DFT results

Task: estimate the r2SCAN result for MnPF [P-1].
Answer: C45 -2.3 GPa, C46 1.3 GPa and C56 -0.3 GPa

Task: estimate the r2SCAN result for TiTa2Se4 [C2/m].
Answer: C44 67.4 GPa, C55 52.8 GPa, C66 49.2 GPa, C15 -11.8 GPa, C25 18.9 GPa and C35 4.4 GPa